Relaxed structures from a DFT study of a Ga vacancy near the interface of pseudomorphic Al0.5Ga0.5N on GaN(0001)

They can include metastable forms and reference structures, such as a clean host or a free molecule. Learned potentials proposed many of the starting structures, and made any amorphous part.

A periodic cell (Al40Ga119N160, charge +1, net moment 2 μB), relaxed in r2SCAN:
319
Lattice="12.7344 0 0 0 11.0283 0 0 0 25.6158" pbc="T T T"
N 0.001 1.84 0.733
N 3.181 1.838 0.687
N 6.368 1.84 0.728
N 9.549 1.838 0.689
N 1.589 4.595 0.688
N 4.776 4.597 0.735
N 7.957 4.596 0.689
N 11.144 4.597 0.734
N 3.184 7.354 0.733
N 6.364 7.351 0.689
N 9.552 7.354 0.733
N 12.732 7.352 0.686
N 1.592 10.111 0.732
N 4.773 10.109 0.686
N 7.96 10.111 0.734
N 11.14 10.109 0.687
Ga 4.769 0.917 1.347
Ga 11.137 0.916 1.349
Ga 3.176 3.674 1.349
Ga 9.546 3.674 1.35
Ga 1.585 6.431 1.348
Ga 6.36 9.188 1.349
Ga 12.728 9.188 1.347
Ga 1.596 0.922 1.36
Ga 7.963 0.923 1.36
Ga 0.005 3.68 1.361
Ga 6.372 3.68 1.36
Ga 4.779 6.438 1.362
Ga 7.953 6.432 1.35
Ga 11.148 6.438 1.361
Ga 3.187 9.194 1.36
Ga 9.557 9.194 1.361
N 1.593 0.92 3.309
N 4.773 0.919 3.301
N 7.959 0.921 3.309
N 11.139 0.918 3.303
N 0.001 3.678 3.31
N 3.181 3.675 3.302
N 6.368 3.677 3.309
N 9.548 3.675 3.303
N 1.589 6.433 3.302
N 4.776 6.435 3.311
N 7.956 6.433 3.304
N 11.143 6.435 3.31
N 3.184 9.192 3.309
N 6.364 9.19 3.302
N 9.551 9.192 3.31
N 12.731 9.19 3.302
Ga 3.184 1.839 3.943
Ga 6.365 1.838 3.94
Ga 9.55 1.839 3.943
Ga 12.733 1.838 3.94
Ga 1.592 4.596 3.943
Ga 4.774 4.595 3.94
Ga 7.959 4.596 3.944
Ga 11.141 4.595 3.94
Ga 0 7.353 3.943
Ga 3.181 7.352 3.94
Ga 6.367 7.353 3.944
Ga 9.549 7.352 3.941
Ga 1.59 10.109 3.94
Ga 4.775 10.111 3.943
Ga 7.957 10.11 3.94
Ga 11.143 10.11 3.943
N 3.183 1.838 5.897
N 6.365 1.838 5.895
N 9.55 1.838 5.897
N 12.733 1.838 5.895
N 1.591 4.595 5.897
N 4.774 4.595 5.895
N 7.958 4.595 5.897
N 11.141 4.595 5.895
N -0.001 7.353 5.896
N 3.182 7.352 5.895
N 6.366 7.353 5.898
N 9.549 7.352 5.895
N 1.59 10.109 5.895
N 4.774 10.11 5.897
N 7.957 10.109 5.895
N 11.142 10.11 5.897
Ga 1.59 0.919 6.529
Ga 4.774 0.919 6.53
Ga 7.957 0.919 6.529
Ga 11.141 0.919 6.529
Ga 3.183 3.676 6.529
Ga 6.365 3.676 6.529
Ga 9.55 3.676 6.529
Ga 12.733 3.676 6.528
Ga 1.591 6.434 6.529
Ga 4.773 6.433 6.529
Ga 7.958 6.433 6.529
Ga 11.141 6.433 6.529
Ga -0.001 9.19 6.529
Ga 3.182 9.19 6.529
Ga 6.366 9.191 6.529
Ga 9.549 9.19 6.529
N 1.59 0.918 8.487
N 4.774 0.919 8.486
N 7.957 0.919 8.488
N 11.141 0.919 8.485
N 3.182 3.676 8.485
N 6.365 3.675 8.488
N 9.549 3.676 8.486
N 12.732 3.676 8.486
N 1.59 6.433 8.484
N 4.773 6.432 8.487
N 7.957 6.433 8.485
N 11.141 6.433 8.486
N 3.182 9.19 8.487
N 6.365 9.19 8.485
N 9.549 9.19 8.487
N 12.733 9.19 8.484
Ga 3.183 1.838 9.115
Ga 6.364 1.837 9.118
Ga 9.55 1.838 9.115
Ga 12.732 1.838 9.116
Ga 1.591 4.596 9.114
Ga 4.773 4.594 9.117
Ga 7.958 4.595 9.115
Ga 11.14 4.595 9.116
Ga -0.001 7.353 9.115
Ga 3.18 7.351 9.117
Ga 6.366 7.352 9.113
Ga 9.549 7.351 9.116
Ga 1.589 10.108 9.117
Ga 4.774 10.109 9.115
Ga 7.957 10.108 9.117
Ga 11.142 10.109 9.114
N 3.184 1.838 11.073
N 6.363 1.836 11.081
N 9.551 1.838 11.073
N 12.73 1.837 11.076
N 1.591 4.596 11.071
N 4.772 4.593 11.079
N 7.958 4.596 11.074
N 11.139 4.594 11.076
N 3.179 7.35 11.077
N 9.547 7.35 11.077
N 0 7.353 11.072
N 6.367 7.352 11.07
N 1.587 10.107 11.077
N 4.775 10.11 11.073
N 7.955 10.107 11.079
N 11.144 10.11 11.071
Ga 1.59 0.918 11.698
Ga 4.771 0.917 11.709
Ga 7.959 0.919 11.699
Ga 11.141 0.916 11.708
Ga -0.001 3.677 11.699
Ga 3.177 3.675 11.706
Ga 6.367 3.676 11.699
Ga 9.549 3.676 11.706
Ga 1.587 6.432 11.71
Ga 4.774 6.435 11.697
Ga 7.956 6.433 11.708
Ga 11.143 6.434 11.7
Ga 3.181 9.19 11.698
Ga 6.363 9.187 11.706
Ga 9.553 9.19 11.697
Ga 12.73 9.188 11.711
N 1.62 0.936 13.655
N 4.743 0.9 13.685
N 7.988 0.937 13.663
N 11.112 0.899 13.677
N 0.029 3.694 13.656
N 3.147 3.659 13.676
N 6.397 3.692 13.663
N 9.521 3.659 13.675
N 1.558 6.415 13.681
N 7.927 6.416 13.678
N 4.805 6.452 13.655
N 11.173 6.451 13.657
N 3.211 9.207 13.655
N 6.334 9.168 13.676
N 9.584 9.207 13.654
N 12.702 9.172 13.681
Al 3.176 1.84 14.248
Al 9.556 1.841 14.245
Al 7.964 4.598 14.246
Al 4.773 10.102 14.248
Ga 0 1.839 14.265
Ga 6.365 1.836 14.258
Al 1.588 4.596 14.255
Ga 4.767 4.598 14.256
Ga 11.144 4.597 14.267
Al 6.366 7.349 14.255
Al -0.001 7.353 14.257
Ga 3.181 7.352 14.266
Ga 9.553 7.352 14.266
Ga 1.59 10.109 14.267
Ga 7.959 10.1 14.255
Al 11.143 10.109 14.256
N 3.144 1.823 16.146
N 9.523 1.825 16.142
N 7.932 4.577 16.145
N 4.743 10.081 16.146
N 0.028 1.857 16.229
N 1.556 4.577 16.156
N 4.796 4.612 16.22
N 11.171 4.614 16.232
N 6.333 7.327 16.157
N 12.7 7.335 16.156
N 3.211 7.367 16.231
N 9.58 7.369 16.231
N 1.621 10.127 16.232
N 7.985 10.117 16.218
N 11.107 10.092 16.157
N 6.394 1.852 16.257
Al 7.97 0.915 16.741
Al 6.369 3.684 16.744
Al 1.592 0.921 16.787
Ga 4.761 0.91 16.761
Ga 11.136 0.917 16.791
Al 0.002 3.679 16.79
Ga 3.17 3.672 16.789
Ga 9.545 3.673 16.791
Ga 1.58 6.429 16.794
Al 4.776 6.433 16.788
Ga 7.954 6.428 16.792
Al 11.147 6.437 16.791
Al 3.184 9.189 16.787
Ga 6.357 9.18 16.789
Al 9.554 9.192 16.787
Ga 12.725 9.187 16.797
N 8.206 0.817 18.618
N 6.401 3.933 18.626
N 4.507 0.763 18.681
N 1.608 0.937 18.687
N 0.033 3.698 18.69
N 4.803 6.454 18.69
N 11.18 6.456 18.689
N 3.205 9.194 18.688
N 9.588 9.207 18.688
N 11.121 0.903 18.758
N 3.139 3.662 18.76
N 9.527 3.662 18.762
N 1.552 6.414 18.759
N 7.936 6.423 18.759
N 6.333 9.158 18.759
N 12.698 9.173 18.761
Ga 0.003 1.851 19.336
Al 1.575 4.6 19.333
Ga 11.162 4.61 19.335
Ga 3.174 7.345 19.337
Al 6.364 7.335 19.334
Ga 9.571 7.358 19.336
Al 12.728 7.354 19.332
Ga 1.591 10.111 19.334
Al 11.139 10.109 19.332
Al 3.118 1.865 19.352
Al 9.598 1.867 19.356
Ga 4.735 4.609 19.357
Al 8.009 4.62 19.358
Al 4.765 10.037 19.352
Ga 7.955 10.068 19.354
N 3.138 1.825 21.23
N 9.522 1.824 21.232
N 1.554 4.575 21.225
N 7.932 4.58 21.234
N 6.33 7.33 21.226
N 12.698 7.333 21.224
N 4.74 10.077 21.23
N 11.106 10.091 21.224
N 0.03 1.859 21.296
N 4.797 4.62 21.301
N 11.174 4.614 21.296
N 3.21 7.37 21.295
N 9.585 7.37 21.295
N 1.622 10.13 21.294
N 7.991 10.117 21.3
N 6.395 1.858 21.519
Al 1.586 0.919 21.876
Ga 4.728 0.893 21.866
Al 8.008 0.896 21.88
Ga 11.144 0.91 21.877
Al 0.004 3.681 21.874
Ga 3.165 3.677 21.885
Al 6.37 3.733 21.883
Ga 9.548 3.676 21.886
Ga 1.577 6.428 21.873
Al 4.774 6.446 21.876
Ga 7.954 6.44 21.878
Al 11.15 6.437 21.873
Al 3.177 9.188 21.875
Ga 6.358 9.178 21.884
Al 9.564 9.187 21.875
Ga 12.724 9.184 21.87
N 1.625 0.941 23.764
N 4.735 0.897 23.826
N 8 0.937 23.769
N 11.108 0.9 23.828
N 0.035 3.698 23.765
N 3.147 3.658 23.832
N 6.402 3.707 23.772
N 9.517 3.658 23.833
N 1.556 6.414 23.827
N 7.925 6.416 23.829
N 4.809 6.456 23.765
N 11.178 6.455 23.764
N 3.217 9.211 23.764
N 6.332 9.169 23.831
N 9.587 9.212 23.764
N 12.699 9.172 23.825
Ga 0.005 1.844 24.404
Al 3.174 1.839 24.411
Ga 6.371 1.842 24.398
Al 9.554 1.84 24.414
Al 1.585 4.596 24.412
Ga 4.772 4.604 24.409
Al 7.962 4.599 24.415
Ga 11.151 4.602 24.405
Al 6.363 7.349 24.413
Ga 3.185 7.356 24.404
Ga 9.559 7.356 24.404
Al 12.73 7.352 24.408
Ga 1.594 10.113 24.402
Al 4.769 10.102 24.411
Ga 7.965 10.105 24.407
Al 11.14 10.108 24.41

A periodic cell (Al40Ga119N160, charge -1), relaxed in r2SCAN:
319
Lattice="12.7344 0 0 0 11.0283 0 0 0 25.6158" pbc="T T T"
N 0 1.84 0.733
N 3.177 1.838 0.684
N 6.367 1.839 0.708
N 9.549 1.838 0.685
N 1.587 4.595 0.687
N 4.774 4.597 0.73
N 7.957 4.596 0.684
N 11.143 4.597 0.733
N 3.183 7.353 0.731
N 6.363 7.35 0.684
N 9.552 7.354 0.731
N 12.731 7.352 0.686
N 1.591 10.11 0.731
N 4.771 10.105 0.683
N 7.959 10.108 0.729
N 11.139 10.108 0.685
Ga 1.596 0.922 1.348
Ga 4.772 0.918 1.323
Ga 7.957 0.924 1.337
Ga 11.135 0.916 1.336
Ga 3.177 3.673 1.334
Ga 6.37 3.674 1.337
Ga 9.543 3.673 1.335
Ga 1.585 6.43 1.337
Ga 4.779 6.436 1.347
Ga 7.952 6.43 1.335
Ga 11.146 6.437 1.349
Ga 3.187 9.194 1.347
Ga 6.359 9.187 1.333
Ga 9.553 9.194 1.348
Ga 12.727 9.188 1.337
Ga 0.003 3.679 1.35
N 1.592 0.92 3.306
N 4.772 0.918 3.291
N 7.958 0.92 3.299
N 11.139 0.918 3.298
N 0 3.677 3.307
N 3.18 3.675 3.297
N 6.367 3.676 3.299
N 9.547 3.675 3.297
N 1.588 6.432 3.299
N 4.775 6.434 3.305
N 7.955 6.432 3.297
N 11.143 6.434 3.306
N 3.183 9.191 3.305
N 6.363 9.189 3.296
N 9.551 9.191 3.305
N 12.73 9.189 3.299
Ga 3.184 1.838 3.931
Ga 6.364 1.837 3.926
Ga 9.548 1.838 3.932
Ga 12.732 1.837 3.931
Ga 1.591 4.595 3.935
Ga 4.774 4.594 3.928
Ga 7.957 4.595 3.931
Ga 11.14 4.594 3.931
Ga -0.001 7.353 3.936
Ga 3.181 7.352 3.931
Ga 6.366 7.353 3.933
Ga 9.548 7.352 3.931
Ga 1.589 10.109 3.931
Ga 4.775 10.111 3.931
Ga 7.956 10.11 3.928
Ga 11.141 10.11 3.935
N 3.183 1.838 5.89
N 6.365 1.837 5.886
N 9.549 1.838 5.89
N 12.733 1.837 5.89
N 1.591 4.595 5.892
N 4.774 4.594 5.888
N 7.957 4.595 5.889
N 11.141 4.595 5.89
N -0.001 7.352 5.893
N 3.182 7.352 5.89
N 6.366 7.352 5.891
N 9.549 7.352 5.89
N 1.59 10.109 5.89
N 4.774 10.109 5.889
N 7.957 10.109 5.887
N 11.141 10.109 5.892
Ga 1.59 0.918 6.524
Ga 4.774 0.919 6.523
Ga 7.956 0.918 6.523
Ga 11.141 0.919 6.525
Ga 3.183 3.676 6.524
Ga 6.365 3.675 6.523
Ga 9.549 3.676 6.524
Ga 12.732 3.676 6.525
Ga 1.591 6.433 6.526
Ga 4.773 6.432 6.524
Ga 7.957 6.433 6.524
Ga 11.14 6.433 6.525
Ga -0.001 9.19 6.526
Ga 3.182 9.19 6.524
Ga 6.366 9.191 6.523
Ga 9.548 9.19 6.524
N 1.59 0.918 8.482
N 4.774 0.918 8.478
N 7.957 0.918 8.48
N 11.141 0.918 8.479
N 3.182 3.675 8.479
N 6.365 3.675 8.48
N 9.549 3.676 8.479
N 12.733 3.675 8.482
N 1.59 6.433 8.48
N 4.773 6.432 8.481
N 7.958 6.433 8.478
N 11.141 6.433 8.482
N 3.182 9.189 8.482
N 6.366 9.19 8.478
N 9.549 9.19 8.482
N 12.733 9.19 8.48
Ga 3.184 1.838 9.116
Ga 6.364 1.837 9.118
Ga 9.55 1.838 9.116
Ga 12.732 1.837 9.119
Ga 1.591 4.595 9.117
Ga 4.773 4.594 9.118
Ga 7.958 4.595 9.116
Ga 11.14 4.594 9.118
Ga 0 7.352 9.118
Ga 3.181 7.351 9.12
Ga 6.367 7.352 9.115
Ga 9.548 7.351 9.119
Ga 1.589 10.108 9.12
Ga 4.775 10.109 9.116
Ga 7.956 10.108 9.119
Ga 11.142 10.109 9.117
N 3.185 1.838 11.068
N 6.363 1.835 11.071
N 9.551 1.838 11.067
N 12.731 1.836 11.074
N 1.592 4.596 11.068
N 4.772 4.593 11.073
N 7.959 4.596 11.067
N 11.14 4.594 11.073
N 3.18 7.35 11.075
N 0.001 7.353 11.071
N 6.368 7.352 11.066
N 9.547 7.35 11.074
N 1.588 10.107 11.075
N 4.776 10.109 11.068
N 7.955 10.107 11.074
N 11.144 10.109 11.069
Ga 1.593 0.919 11.708
Ga 4.773 0.917 11.719
Ga 7.957 0.919 11.708
Ga 11.139 0.917 11.717
Ga 0 3.676 11.708
Ga 3.18 3.674 11.717
Ga 6.367 3.674 11.708
Ga 9.548 3.675 11.714
Ga 1.589 6.431 11.72
Ga 4.776 6.433 11.707
Ga 7.955 6.431 11.717
Ga 11.142 6.434 11.709
Ga 3.184 9.19 11.709
Ga 6.363 9.187 11.718
Ga 9.551 9.19 11.708
Ga 12.731 9.189 11.721
N 1.623 0.936 13.656
N 4.744 0.899 13.677
N 7.988 0.937 13.654
N 11.112 0.9 13.678
N 0.031 3.694 13.656
N 3.15 3.657 13.675
N 6.398 3.691 13.654
N 9.521 3.659 13.672
N 1.56 6.415 13.681
N 7.927 6.415 13.677
N 4.807 6.45 13.655
N 11.174 6.452 13.658
N 3.214 9.207 13.657
N 6.334 9.168 13.676
N 9.583 9.208 13.655
N 12.702 9.173 13.683
Ga 0.001 1.838 14.283
Al 3.186 1.838 14.27
Ga 6.366 1.836 14.294
Al 9.55 1.84 14.263
Al 1.593 4.594 14.269
Ga 4.776 4.593 14.281
Al 7.96 4.593 14.264
Ga 11.143 4.595 14.282
Al 6.366 7.35 14.272
Al 0 7.353 14.27
Ga 3.187 7.352 14.284
Ga 9.55 7.353 14.284
Ga 1.595 10.111 14.285
Al 4.776 10.109 14.272
Ga 7.957 10.108 14.28
Al 11.14 10.111 14.271
N 9.522 1.827 16.145
N 7.935 4.574 16.146
N 3.149 1.823 16.152
N 0.03 1.856 16.235
N 6.396 1.852 16.243
N 1.558 4.577 16.16
N 4.799 4.608 16.224
N 11.175 4.615 16.236
N 6.335 7.324 16.163
N 12.702 7.336 16.162
N 3.214 7.366 16.236
N 9.581 7.37 16.236
N 1.623 10.127 16.239
N 4.744 10.082 16.154
N 7.983 10.118 16.223
N 11.107 10.094 16.163
Al 1.604 0.926 16.808
Al 7.963 0.923 16.821
Ga 11.126 0.922 16.814
Al 0.005 3.679 16.805
Ga 3.179 3.666 16.812
Al 6.376 3.673 16.827
Ga 9.54 3.67 16.811
Ga 1.585 6.428 16.811
Al 4.782 6.424 16.813
Ga 7.951 6.418 16.818
Al 11.147 6.438 16.806
Al 3.193 9.193 16.812
Ga 6.356 9.184 16.812
Al 9.548 9.198 16.811
Ga 12.724 9.19 16.813
Ga 4.778 0.918 16.855
N 8.183 0.841 18.644
N 6.414 3.899 18.648
N 4.54 0.783 18.724
N 1.6 0.941 18.701
N 0.035 3.701 18.699
N 4.797 6.46 18.704
N 11.184 6.455 18.699
N 3.194 9.177 18.703
N 9.594 9.2 18.701
N 11.131 0.908 18.771
N 3.142 3.661 18.769
N 9.532 3.667 18.769
N 1.55 6.409 18.769
N 7.947 6.435 18.774
N 6.33 9.162 18.769
N 12.698 9.173 18.771
Al 3.174 1.841 19.347
Al 9.545 1.848 19.347
Ga 0.005 1.852 19.346
Al 1.587 4.592 19.339
Ga 4.795 4.573 19.342
Al 7.96 4.594 19.345
Ga 11.153 4.603 19.339
Ga 3.182 7.343 19.343
Al 6.363 7.341 19.335
Ga 9.566 7.362 19.342
Al 12.729 7.352 19.338
Ga 1.601 10.117 19.335
Al 4.761 10.093 19.342
Ga 7.948 10.13 19.34
Al 11.132 10.114 19.336
N 3.132 1.822 21.24
N 9.523 1.823 21.24
N 1.552 4.575 21.234
N 7.932 4.582 21.24
N 6.33 7.328 21.233
N 12.697 7.333 21.233
N 4.732 10.072 21.237
N 11.105 10.092 21.232
N 0.028 1.861 21.309
N 4.796 4.618 21.307
N 11.175 4.616 21.305
N 3.207 7.366 21.308
N 9.587 7.371 21.307
N 1.619 10.129 21.303
N 7.989 10.117 21.305
N 6.387 1.851 21.498
Ga 4.769 0.915 21.827
Al 7.957 0.92 21.844
Al 6.367 3.677 21.844
Al 1.592 0.923 21.871
Ga 11.131 0.917 21.868
Al 0.003 3.681 21.872
Ga 3.176 3.67 21.868
Ga 9.539 3.672 21.87
Ga 1.58 6.426 21.869
Al 4.776 6.434 21.866
Ga 7.95 6.429 21.866
Al 11.147 6.436 21.87
Al 3.183 9.19 21.869
Ga 6.355 9.185 21.864
Al 9.552 9.193 21.866
Ga 12.723 9.188 21.864
N 1.62 0.939 23.769
N 4.723 0.89 23.831
N 8.009 0.93 23.768
N 11.11 0.899 23.832
N 0.034 3.698 23.77
N 3.145 3.658 23.833
N 6.401 3.717 23.769
N 9.517 3.658 23.834
N 1.553 6.412 23.832
N 7.926 6.418 23.831
N 4.807 6.458 23.767
N 11.178 6.454 23.768
N 3.212 9.208 23.768
N 6.33 9.169 23.83
N 9.588 9.21 23.766
N 12.697 9.17 23.829
Ga 6.367 1.84 24.342
Ga 0.003 1.841 24.392
Al 3.178 1.834 24.395
Al 9.548 1.836 24.398
Al 1.587 4.593 24.401
Ga 4.778 4.6 24.387
Al 7.955 4.597 24.397
Ga 11.146 4.598 24.393
Ga 3.185 7.354 24.39
Al 6.362 7.352 24.398
Ga 9.555 7.357 24.39
Al 12.73 7.351 24.401
Ga 1.594 10.112 24.391
Al 4.768 10.108 24.393
Ga 7.962 10.111 24.386
Al 11.138 10.108 24.399

A periodic cell (Al40Ga119N160, charge +1), relaxed in r2SCAN:
319
Lattice="12.7344 0 0 0 11.0283 0 0 0 25.6158" pbc="T T T"
N 3.207 1.841 0.646
N 4.788 10.129 0.645
N 0.022 1.848 0.718
N 6.384 1.849 0.7
N 9.561 1.845 0.666
N 1.611 4.602 0.67
N 4.797 4.603 0.7
N 7.967 4.603 0.665
N 11.162 4.607 0.728
N 0.014 7.36 0.677
N 3.202 7.366 0.711
N 6.378 7.366 0.669
N 9.566 7.364 0.725
N 1.61 10.12 0.709
N 7.972 10.126 0.703
N 11.155 10.117 0.677
Ga 1.619 0.931 1.34
Ga 4.787 0.927 1.33
Ga 7.978 0.933 1.345
Ga 11.153 0.926 1.333
Ga 3.198 3.677 1.324
Ga 6.387 3.688 1.344
Ga 9.558 3.682 1.333
Ga 1.604 6.439 1.334
Ga 4.795 6.444 1.34
Ga 7.964 6.44 1.334
Ga 0.011 9.197 1.336
Ga 3.207 9.206 1.338
Ga 6.373 9.203 1.325
Ga 9.566 9.206 1.347
Ga 0.024 3.688 1.35
Ga 11.163 6.448 1.354
N 1.605 0.926 3.293
N 4.782 0.924 3.285
N 7.967 0.926 3.296
N 11.148 0.925 3.291
N 0.011 3.683 3.301
N 3.192 3.678 3.283
N 6.376 3.681 3.295
N 9.555 3.681 3.29
N 1.599 6.437 3.291
N 4.785 6.438 3.293
N 7.963 6.437 3.291
N 11.151 6.441 3.305
N 0.007 9.196 3.293
N 3.195 9.198 3.292
N 6.371 9.197 3.283
N 9.557 9.199 3.299
Ga 0.008 1.842 3.931
Ga 3.193 1.844 3.934
Ga 6.373 1.843 3.933
Ga 9.558 1.844 3.936
Ga 1.602 4.6 3.934
Ga 4.782 4.599 3.93
Ga 7.966 4.601 3.936
Ga 11.148 4.599 3.933
Ga 0.009 7.358 3.938
Ga 3.191 7.357 3.929
Ga 6.373 7.359 3.932
Ga 9.555 7.358 3.934
Ga 1.6 10.114 3.93
Ga 4.783 10.115 3.934
Ga 7.962 10.115 3.932
Ga 11.149 10.116 3.936
N -0.001 1.838 5.89
N 3.184 1.839 5.89
N 6.366 1.839 5.89
N 9.549 1.839 5.892
N 1.593 4.595 5.891
N 4.775 4.596 5.888
N 7.958 4.596 5.893
N 11.141 4.595 5.892
N 0 7.353 5.894
N 3.184 7.353 5.888
N 6.367 7.354 5.89
N 9.548 7.353 5.892
N 1.592 10.11 5.889
N 4.776 10.111 5.891
N 7.957 10.111 5.89
N 11.141 10.111 5.893
Ga 1.59 0.919 6.527
Ga 4.774 0.919 6.529
Ga 7.957 0.919 6.53
Ga 11.14 0.92 6.529
Ga 3.184 3.677 6.528
Ga 6.365 3.676 6.529
Ga 9.549 3.677 6.53
Ga 12.733 3.676 6.528
Ga 1.592 6.434 6.527
Ga 4.775 6.433 6.528
Ga 7.957 6.434 6.53
Ga 11.14 6.433 6.529
Ga 3.182 9.19 6.527
Ga 6.366 9.19 6.53
Ga 9.548 9.191 6.53
Ga 12.733 9.192 6.528
N 1.582 0.916 8.488
N 4.767 0.915 8.487
N 7.949 0.915 8.491
N 11.131 0.916 8.488
N 3.177 3.672 8.486
N 6.359 3.672 8.49
N 9.54 3.672 8.489
N 12.725 3.673 8.49
N 1.584 6.429 8.486
N 4.769 6.428 8.491
N 7.949 6.428 8.49
N 11.132 6.429 8.49
N 3.175 9.185 8.488
N 6.359 9.185 8.489
N 9.539 9.187 8.491
N 12.724 9.188 8.487
Ga 3.175 1.835 9.12
Ga 6.356 1.833 9.126
Ga 9.539 1.835 9.125
Ga 12.722 1.833 9.123
Ga 1.585 4.59 9.12
Ga 4.767 4.589 9.126
Ga 7.95 4.591 9.126
Ga 11.13 4.59 9.124
Ga 3.175 7.346 9.123
Ga 6.36 7.349 9.127
Ga 9.539 7.348 9.126
Ga 12.726 7.349 9.117
Ga 1.582 10.104 9.121
Ga 4.768 10.105 9.122
Ga 7.947 10.106 9.128
Ga 11.132 10.107 9.122
N 3.168 1.831 11.08
N 6.346 1.827 11.088
N 9.53 1.832 11.088
N 12.711 1.827 11.087
N 1.581 4.586 11.081
N 4.761 4.582 11.091
N 7.943 4.585 11.089
N 11.12 4.585 11.089
N 3.17 7.34 11.086
N 6.355 7.346 11.091
N 9.529 7.345 11.091
N 12.72 7.345 11.077
N 1.574 10.099 11.085
N 4.763 10.1 11.082
N 7.937 10.104 11.093
N 11.123 10.104 11.084
Ga 1.575 0.912 11.709
Ga 4.754 0.907 11.721
Ga 7.936 0.915 11.724
Ga 11.116 0.912 11.725
Ga 3.169 3.664 11.726
Ga 6.353 3.661 11.724
Ga 9.53 3.666 11.732
Ga 12.719 3.669 11.706
Ga 1.574 6.423 11.716
Ga 4.763 6.42 11.715
Ga 7.941 6.419 11.73
Ga 11.126 6.428 11.708
Ga 3.17 9.181 11.71
Ga 6.348 9.183 11.731
Ga 9.529 9.186 11.717
Ga 12.713 9.182 11.716
N 1.596 0.926 13.668
N 4.712 0.882 13.688
N 7.949 0.935 13.69
N 11.073 0.896 13.701
N 3.141 3.643 13.705
N 9.495 3.647 13.711
N 0.01 3.686 13.664
N 6.379 3.663 13.69
N 1.541 6.403 13.687
N 4.793 6.427 13.679
N 7.907 6.393 13.708
N 11.15 6.445 13.668
N 3.194 9.191 13.669
N 6.316 9.165 13.71
N 9.548 9.204 13.681
N 12.674 9.163 13.687
Al 3.163 1.815 14.279
Ga 6.311 1.807 14.319
Al 9.51 1.828 14.293
Ga 12.705 1.83 14.272
Al 1.574 4.582 14.261
Ga 4.771 4.571 14.299
Al 7.93 4.572 14.295
Ga 11.124 4.59 14.276
Ga 3.168 7.332 14.274
Al 6.349 7.339 14.273
Ga 9.528 7.346 14.284
Al 12.714 7.343 14.26
Ga 1.567 10.095 14.268
Al 4.746 10.103 14.281
Ga 7.933 10.117 14.303
Al 11.115 10.102 14.269
N 3.109 1.794 16.176
N 9.451 1.81 16.21
N 12.718 1.846 16.236
N 7.886 4.538 16.212
N 1.544 4.561 16.159
N 11.155 4.612 16.241
N 3.203 7.33 16.24
N 6.319 7.317 16.173
N 12.684 7.324 16.159
N 1.59 10.104 16.231
N 4.703 10.065 16.177
N 11.076 10.085 16.169
N 6.293 1.799 16.298
N 4.819 4.567 16.287
N 9.552 7.372 16.253
N 7.951 10.159 16.292
Al 1.548 0.9 16.777
Ga 11.092 0.908 16.803
Ga 3.158 3.647 16.781
Ga 9.538 3.673 16.817
Al 12.721 3.671 16.792
Ga 1.564 6.411 16.794
Al 4.775 6.401 16.804
Ga 7.931 6.411 16.807
Al 11.128 6.439 16.798
Al 3.152 9.155 16.779
Ga 6.328 9.176 16.786
Al 9.518 9.204 16.809
Ga 12.695 9.175 16.796
Al 7.867 0.96 16.859
Al 6.359 3.584 16.857
Ga 4.663 0.853 17.016
N 1.567 0.914 18.674
N 3.166 3.625 18.746
N 0.042 3.694 18.688
N 4.836 6.38 18.703
N 11.166 6.481 18.693
N 3.177 9.153 18.676
N 9.524 9.267 18.707
N 11.058 0.911 18.765
N 6.535 3.454 18.849
N 9.571 3.695 18.776
N 1.55 6.396 18.758
N 7.916 6.393 18.769
N 6.31 9.176 18.751
N 12.667 9.172 18.757
N 7.836 1.178 18.853
Al 3.116 1.806 19.255
Ga 12.71 1.846 19.328
Al 1.593 4.58 19.323
Ga 11.186 4.633 19.339
Ga 3.189 7.304 19.327
Al 6.362 7.332 19.331
Ga 9.544 7.38 19.334
Al 12.727 7.356 19.328
Ga 1.569 10.09 19.317
Al 4.716 10.054 19.257
Al 11.112 10.121 19.336
Al 9.566 1.915 19.374
N 6.564 1.955 19.416
Ga 4.8 4.512 19.351
Al 8.034 4.59 19.372
Ga 7.892 10.163 19.355
N 6.547 1.944 20.988
N 3.191 1.813 21.141
N 4.755 10.122 21.142
N 9.582 1.857 21.241
N 1.587 4.577 21.212
N 7.987 4.622 21.24
N 6.347 7.35 21.216
N 12.72 7.343 21.218
N 11.122 10.107 21.223
N 0.064 1.868 21.283
N 4.836 4.615 21.283
N 11.213 4.638 21.296
N 3.236 7.376 21.28
N 9.602 7.398 21.289
N 1.634 10.131 21.272
N 7.999 10.153 21.288
Ga 4.822 0.944 21.739
Al 1.625 0.921 21.837
Al 8.039 0.949 21.806
Ga 3.199 3.671 21.842
Al 6.432 3.734 21.805
Al 3.199 9.206 21.835
Ga 6.366 9.203 21.844
Ga 11.179 0.924 21.876
Al 0.034 3.691 21.865
Ga 9.595 3.705 21.89
Ga 1.6 6.435 21.86
Al 4.798 6.447 21.857
Ga 7.977 6.468 21.874
Al 11.169 6.458 21.868
Ga 0.004 9.193 21.862
Al 9.574 9.213 21.863
N 4.792 0.928 23.714
N 1.661 0.952 23.728
N 8.007 0.969 23.699
N 6.433 3.694 23.697
N 4.833 6.461 23.744
N 3.246 9.228 23.725
N 11.134 0.912 23.823
N 0.06 3.709 23.754
N 3.173 3.662 23.791
N 9.546 3.676 23.829
N 1.578 6.425 23.813
N 7.942 6.432 23.82
N 11.196 6.472 23.758
N 6.347 9.187 23.793
N 9.601 9.23 23.752
N 12.72 9.183 23.815
Al 3.215 1.845 24.363
Ga 0.036 1.853 24.388
Ga 6.399 1.857 24.372
Al 9.57 1.852 24.387
Al 1.613 4.603 24.392
Ga 4.807 4.602 24.366
Al 7.978 4.606 24.387
Ga 11.177 4.617 24.4
Al 0.017 7.363 24.399
Ga 3.21 7.369 24.38
Al 6.379 7.366 24.392
Ga 9.574 7.373 24.397
Ga 1.62 10.124 24.377
Al 4.795 10.131 24.362
Ga 7.977 10.135 24.369
Al 11.159 10.119 24.4
